DFT results

wurtzite AlN (space group P63mc), Ge on Al's site next to interstitial N, charge -1, spin 1/2, about Cs symmetry, nucleus: Ge with 4 N at 1.79 to 2.03 Å, part of the defect and with the most spin / DD-PBE0 on HSE06 geometries (remark: this charge is never the stable one) / quadrupole coupling eQVzz/h of ⁷³Ge: 78.5 MHz / net spin on the atom (in its Voronoi cell): 0.314 electrons
tetragonal GeO2, substitutional cobalt impurity at the germanium site, charge -2, spin 3/2, about D2h symmetry, nucleus: Ge with 6 O at 1.81 to 1.93 Å, 2.84 Å from the atom with the most spin, mean of 2 alike / PBEsol on HSE06 geometries / quadrupole coupling eQVzz/h of ⁷³Ge: -28.4 MHz / net spin on the atom (in its Voronoi cell): -0.002 electrons
C-type Y2O3, vacancy–germanium complex (V(O)–Ge(Y)), charge -2, spin 1/2, on the Y site with 6 O at a mean 2.28 Å, about C1 symmetry, nucleus: Ge with 1 O at 1.93 Å and 1 Y at 2.94 Å, part of the defect and with the most spin / r2SCAN on HSE06 geometries / quadrupole coupling eQVzz/h of ⁷³Ge: 107 MHz / net spin on the atom (in its Voronoi cell): 0.617 electrons